DFT results

According to HSE06, MgCd$_3$Zn$_2$Se$_6$ (#156) (+0.8% biaxial strain in the (11-20) plane) (remark: without LO-TO splitting) has a highest Γ-point phonon frequency of 305 cm^-1.

According to HSE06+D3, RbTaSI$_4$ (#5) (on the lattice of RbTaSBr4) (remark: doubtful: it relaxed to a cell whose proportions differ from the given one's by over 8%; without LO-TO splitting) has a highest Γ-point phonon frequency of 521 cm^-1.

According to GGA-PBEsol, ZrAl$_2$Si (#139) (remark: without LO-TO splitting) has a highest Γ-point phonon frequency of 337 cm^-1.

At the MACE-MPA-0 (machine-learned potential) level, Ta$_3$Ir (#223) (remark: without LO-TO splitting) shows a highest Γ-point phonon frequency of 205 cm^-1.

According to HISS, L12 Ni$_3$Pd (remark: without LO-TO splitting) has a highest Γ-point phonon frequency of 233 cm^-1.

According to MACE-MPA-0 (machine-learned potential), GaGe$_2$Sb (#122) (remark: without LO-TO splitting) has a highest Γ-point phonon frequency of 240 cm^-1.

At the PET-MAD-S 1.6 (machine-learned potential) level, Ni$_2$PdS$_4$ (#65) (at 12 GPa) (remark: without LO-TO splitting) shows a highest Γ-point phonon frequency of 353 cm^-1.

According to GGA-PBEsol, Sb$_4$AlNAs$_4$ (#82) (+0.5% uniaxial strain along [110]) (remark: without LO-TO splitting) has a highest Γ-point phonon frequency of 382 cm^-1.

At the HSE06 level, L12 NbRu3 (Pm-3m) (+2% uniaxial strain along [001]) (remark: without LO-TO splitting) shows a highest Γ-point phonon frequency of 202 cm^-1.

At the MACE-MPA-0 (machine-learned potential) level, TiNiGe (Pnma) (+1% uniaxial strain along [010]) (remark: without LO-TO splitting) shows a highest Γ-point phonon frequency of 280 cm^-1.

According to GGA-PBEsol, AlPO$_2$S$_2$ (#1) (remark: without LO-TO splitting) has a highest Γ-point phonon frequency of 1025 cm^-1.

At the optB88-vdW level, ordered Ga$_{0.25}$Al$_{0.75}$As$_{0.75}$Sb$_{0.25}$ (#156) (remark: without LO-TO splitting) shows a highest Γ-point phonon frequency of 357 cm^-1.

According to GGA-PBEsol, ordered Sr$_{0.5}$Ca$_{0.5}$TiO$_3$ (#44) (remark: without LO-TO splitting) has a highest Γ-point phonon frequency of 815 cm^-1.

According to LDA, Sn$_2$PbSi$_5$ (#8) (remark: without LO-TO splitting) has a highest Γ-point phonon frequency of 488 cm^-1.

According to GGA-PBEsol, Ir$_2$InGe (#123) (remark: without LO-TO splitting) has a highest Γ-point phonon frequency of 241 cm^-1.

According to HSE06, TiCuCoAl (#216) (remark: doubtful: a missing or small moment may come from starting with too little spin, or none; without LO-TO splitting) has a highest Γ-point phonon frequency of 317 cm^-1.

At the PET-OMat-S (machine-learned potential) level, Sn2Cd3SSe4 (R3m) (on the lattice of Sn2Ge3SSe4) (remark: without LO-TO splitting) shows a highest Γ-point phonon frequency of 185 cm^-1.

According to MACE-MPA-0 (machine-learned potential), MgSn$_2$Bi$_2$ (#36) (remark: without LO-TO splitting) has a highest Γ-point phonon frequency of 154 cm^-1.

At the PET-MAD-S 1.6 (machine-learned potential) level, Ba$_2$RuRhGe$_2$ (#115) (remark: without LO-TO splitting) shows a highest Γ-point phonon frequency of 241 cm^-1.

According to GGA-PBEsol, magnesium nitride chloride (#166) (remark: without LO-TO splitting) has a highest Γ-point phonon frequency of 468 cm^-1.

At the PET-OMat-S+D3(BJ) (machine-learned potential) level, AuSCl (P-1) (remark: without LO-TO splitting) shows a highest Γ-point phonon frequency of 413 cm^-1.

According to PET-OMAD-S (machine-learned potential), Ba2AuAs (R-3m) (remark: without LO-TO splitting) has a highest Γ-point phonon frequency of 128 cm^-1.

According to CHGNet 0.3.0 (machine-learned potential), NiCoO$_2$ (#166) (remark: without LO-TO splitting) has a highest Γ-point phonon frequency of 546 cm^-1.

According to SevenNet-0 (machine-learned potential), MnAs2 (Pnnm) (remark: without LO-TO splitting) has a highest Γ-point phonon frequency of 281 cm^-1.